First-principles data

Task: estimate the PBEsol on HSE06 geometries result for the Ge_Si-Au_Si complex in diamond cubic silicon (Fd-3m, cubic) (charge +1, spin 1, about Cs symmetry, nucleus: Si with 4 Si at 2.35 to 2.36 Å, 5.95 Å from the atom with the most spin, mean of 2 alike) (remark: the ground state is unsure; the isotropic part lacks core polarization).
Answer: A_iso(²⁹Si) -9.31 MHz and ²⁹Si anisotropic hyperfine parameter b (with A∥ = a + 2b) -2.25 MHz

Q: What does hybrid DFT (HSE06) give for the C_i-C_Si complex in 4H-silicon carbide (4H polytype, charge -1, spin 1/2, on the quasi-cubic site of Si, about Cs symmetry, nucleus: Si with 4 C at 1.83 to 1.89 Å, 2.67 Å from the atom with the most spin, mean of 2 alike) (remark: the isotropic part lacks core polarization)?
A: The A_iso(²⁹Si) is -59.3 MHz and the ²⁹Si anisotropic hyperfine parameter b (with A∥ = a + 2b) is -4.07 MHz.

Task: estimate the r2SCAN on HSE06 geometries result for the Si_N-Mg_Si complex in beta-silicon nitride (charge 0, spin 1/2, on the N site with 3 Si at a mean 1.73 Å, about Cs symmetry, nucleus: Si with 3 N at 1.75 to 1.76 Å, with the most spin) (remark: the isotropic part lacks core polarization).
Answer: A_iso(²⁹Si) -638 MHz and ²⁹Si anisotropic hyperfine parameter b (with A∥ = a + 2b) -33.4 MHz